Formula	Symmetry	Theory	Result
tetragonal Ag2 Si2 Sr1	P4/nmm, #129	r2SCAN	unscreened plasma energy of free electrons 5.50 eV; least unscreened plasma energy over polarisations 4.81 eV; lowest plasmon 12.87 eV; plasmonic quality −ε1/ε2 at 633 nm 1.1; sunlight absorbed by an opaque piece 35 %; daylight through a 10 nm film 50 %
monoclinic C7H6N4O2	P2_1/c, #14	HSE06	calculated least direct gap 3.35 eV; calculated band gap with spin-orbit coupling 3.35 eV
hexagonal C2 Mg1 Sn1 Zr4	P-6m2, #187	r2SCAN	absorption of a small sphere in water (400 to 700 nm) 18 μm²/μm³; absorption of a small sphere in water (700 to 1350 nm) 6.2 μm²/μm³
orthorhombic Au2 Cs3 F1	Cmcm, #63	r2SCAN	mean Bader basin volume (Cs) 38.9 Å³; mean Bader basin volume (Au) 47.9 Å³; mean Bader basin volume (F) 19.8 Å³